Calculated properties

[DD-RSH-CAM] trigonal TeSbI (space group P3m1): calculated smallest direct gap = 1.245 eV
[BLYP+D3] rhombohedral F (fluorine) (space group R-3m), P = 1.5 GPa: calculated smallest direct gap = 1.623 eV
[r²SCAN] tetragonal ZrGeO4 (zirconium germanate) (space group I-4m2): calculated smallest direct gap = 4.074 eV
[HSE06] rhombohedral In2Ga2PAs3 (space group R3m), biaxial ε_∥ = +2%, (10-10) plane: calculated smallest direct gap = 0.293 eV
[DD-r²SCANH] trigonal Hg3Zn5S7Se (space group P3m1): calculated smallest direct gap = 1.581 eV
[HSE06] tetragonal BaScGeF (space group P4/nmm): calculated smallest direct gap = 1.408 eV, shear modulus (Hill average) = 23.82 GPa, Young's modulus (Hill average) = 60.21 GPa, elastic constant C11 = 92.66 GPa, elastic constant C12 = 20.23 GPa, elastic constant C13 = 29.82 GPa
[mBJ] trigonal HfTi2O6 (space group P-31m): calculated smallest direct gap = 3.846 eV
[DSH] rhombohedral KAgF6 (space group R-3m), P = 1.5 GPa: calculated smallest direct gap = 6.237 eV